Calculated properties

Calculations on SmPtGa (Pnma) with r²SCAN yield a spread of the superconducting gap over the Fermi surface in r2SCAN of 21 %, a coherence length without defects in r2SCAN of 295 nm, a London penetration depth without defects in r2SCAN of 65 nm, a product of λ and the phonons' mean square energy in r2SCAN of 79 meV² and a logarithmic mean energy of the phonons that couple of 9.2 meV.